DFT results

| Crystal | Space group | Case | Theory | Remark | Result |
|---|---|---|---|---|---|
| monoclinic F4HKOTe | P21 | neutral F vacancy (VF) (site 3 of 4), 32-atom supercell | DFT-r2SCAN | doubtful: two programs disagree under PBEsol | largest single-site spin moment (m_max) 0.162 μ_B |
| tetragonal OSbYZn | P4/nmm | (100) surface plane, thickness t = 8.1 Å | DFT-PBEsol | - | calculated VBM–CBM gap 0.35 eV |
| trigonal AgCl3Mg | P-31m | (10-10) surface plane, thickness t = 22.7 Å | DFT-PBEsol | - | E_vac − E_CBM 4.05 eV |
| orthorhombic PtTa5 | Cmmm | - | MACE-MPA-0 (machine-learned potential) | - | lowest q = 0 optical phonon frequency ν_opt (minus sign if imaginary) 73.08 cm⁻¹ |
| tetragonal ordered Mg0.5Cd0.5SiP2 | I-4 | substitutional Ge on the Si site (GeSi) (site 1 of 2), on 1 of 8 sublattice sites | MACE-MPA-0 (machine-learned potential) | - | energy of substitution 0.45 eV |
| tetragonal Cu3Pt4Sn | I4/mmm | - | SevenNet-0 (machine-learned potential) | - | elastic modulus C44 61.66 GPa; Poisson's ratio from the Hill-averaged bulk and shear moduli 0.390; longitudinal sound speed in the polycrystalline material 4.090 km/s; polycrystalline transverse sound velocity 1.739 km/s; θD from elastic constants 238.0 K |
| trigonal MgO6Sc2Sn | P-3m1 | - | DFT-HSE06 | - | heat of formation -2.68 eV per atom |
| orthorhombic ordered Ag2Al0.5Ga0.5 | Pmc21 | - | DFT-HSE06 | doubtful: it includes the strain energy of another functional's geometry | heat of formation -0.04 eV per atom |
| monoclinic ordered Hf0.5Zr0.5VSe4 | C2/m | - | r2SCAN+D3(BJ) | - | calculated VBM–CBM gap 0.00 eV |
| tetragonal GeIn2STe2 | I4mm | - | DFT-PBEsol | - | a-axis lattice constant 4.183 angstrom; cell length c 17.65 angstrom |
| Y3Cu4Zn2 | C2/m | (010) surface, 4.3 Å film | DFT-HSE06 | - | work function 2.74 eV |
| hexagonal Al3La6Ni4RuSn | P-6m2 | neutral Ru antisite on the Ni site (RuNi) (12-fold site), relative to the pure elements, supercell of 30 atoms | PET-OMat-S (machine-learned potential) | - | formation enthalpy 0.51 eV |
| FeCo3 | P-3m1 | - | SevenNet-l3i5 (machine-learned potential) | - | elastic modulus C44 89.58 GPa; Poisson's ratio from the Hill-averaged bulk and shear moduli 0.276; longitudinal sound speed in the polycrystalline material 5.986 km/s; polycrystalline transverse sound velocity 3.331 km/s; θD from elastic constants 505.5 K |
| tetragonal CrPd6Pt | P4/mmm | neutral Pd vacancy (VPd) (site 2 of 2), relative to the pure elements, supercell of 32 atoms | DFT-HSE06 | doubtful: it includes the strain energy of another functional's geometry | formation enthalpy 1.11 eV |
| monoclinic ordered Sn0.25Ge0.3125Si0.4375 | Cm | - | HSE12 | - | N(E) within ~0.4 eV of EF 0.013 states/eV per atom |
| monoclinic AsLi | P21/c | (001) surface plane, thickness t = 9.4 Å | EV93 | - | E_vac − E_CBM 2.57 eV |